DFT results

Formula  Space group  Method  Remark  Direct-transition absorption onset at α = 1 × 10⁴ cm⁻¹ [eV]  Computed absorption onset relative to the band gap [eV]  Direct-transition absorption onset at α = 10 × 10⁴ cm⁻¹ [eV]  Direct-transition absorption coefficient α(589 nm) [per μm]  Theoretical maximum power conversion efficiency of a 0.5 μm thick solar cell from direct absorption [%]
Pm(SeO3)F  P21/m  r2SCAN shifted to the HSE06 gap  4f levels left out  5.67  0.11  6.32  0.00  0.0
CrZrNbO₆  P4₂nm, tetragonal  r2SCAN+U shifted to the HSE06 gap  -  4.06  0.41  4.45  0.00  0.1
ThNAt  P4/nmm, tetragonal  r2SCAN shifted to the HSE06 gap + spin-orbit coupling  -  3.32  0.49  3.72  0.00  2.6
Hf2ON2  P1  r2SCAN shifted to the HSE06 gap  -  3.69  0.53  4.21  0.00  1.1
C10H22PPt  P-1  r2SCAN+rVV10 shifted to the HSE06 gap  -  4.07  0.03  4.07  0.00  0.0
Rb₃Mg₂I₂Br₅  I4/mmm, tetragonal  r2SCAN shifted to the HSE06 gap + spin-orbit coupling  -  4.10  0.23  5.83  0.00  0.0
AgPS₂  R-3, rhombohedral  r2SCAN shifted to the HSE06 gap  -  2.86  0.15  3.26  0.00  6.0
BaMnO₃  P6₃cm, hexagonal  r2SCAN+U shifted to the HSE06 gap  -  4.25  0.23  4.48  0.00  0.0
NaZr₂(AsO₄)₃  R-3c, rhombohedral  r2SCAN shifted to the HSE06 gap  -  6.45  0.48  6.85  0.00  0.0
Cs2KTlCl4  P2/m  r2SCAN+rVV10 shifted to the HSE06 gap  -  5.07  0.22  5.56  0.00  0.0
PbMg₃Cl₈  R-3m, rhombohedral  r2SCAN+rVV10 shifted to the HSE06 gap  -  5.32  0.51  5.42  0.00  0.0
Ni(NO₃)₂  R-3, rhombohedral  r2SCAN+U shifted to the HSE06 gap  -  5.27  0.34  5.75  0.00  0.0
CaBi2F12  P-1  r2SCAN+rVV10 shifted to the HSE06 gap  -  5.03  0.03  5.30  0.00  0.0
Ra₂OAtF  C2/m, monoclinic  r2SCAN+rVV10 shifted to the HSE06 gap  -  3.82  0.37  4.91  0.00  0.3
Na₂PaCl₆  P4₂/mnm, tetragonal  r2SCAN+rVV10 shifted to the HSE06 gap  -  4.87  1.42  6.64  0.00  0.2
Na₅TbMo₄O₁₆  I4₁/a, tetragonal  r2SCAN shifted to the HSE06 gap  4f levels left out  5.48  0.10  5.59  0.00  0.0